DFT results

formula  symmetry  system  theory  result
wurtzite GaN  P63mc  calcium–lithium complex (Ca_Ga–Li_Ga), charge -2, spin 1/2, about Cs symmetry, nucleus: Li with 4 N at 1.99 to 2.07 Å, part of the defect, 2.07 Å from the atom with the most spin  r2SCAN on HSE06 geometries  isotropic hyperfine constant a(⁷Li) -4.75 MHz; dipolar HFCC A_dip of ⁷Li (A∥ = A_iso + 2A_dip) 2.40 MHz; quadrupole coupling constant χ(⁷Li) -0.17 MHz; site spin magnetisation (Voronoi-cell integration) 0.001 electrons
monoclinic Ga2O3  -  zinc–lithium complex (Zn_Ga–Li_i), charge +1, spin 1/2, on the Ga site with 4 O at a mean 1.84 Å, about C1 symmetry, nucleus: Li with 4 O at 1.74 to 2.12 Å, 1 Ga at 2.27 Å and 1 Zn at 2.27 Å, part of the defect, 3.55 Å from the atom with the most spin  hybrid DFT (HSE06)  isotropic hyperfine constant a(⁷Li) -0.08 MHz; dipolar HFCC A_dip of ⁷Li (A∥ = A_iso + 2A_dip) 0.47 MHz; quadrupole coupling constant χ(⁷Li) -0.32 MHz; ηQ 0.15; site spin magnetisation (Voronoi-cell integration) 0.000 electrons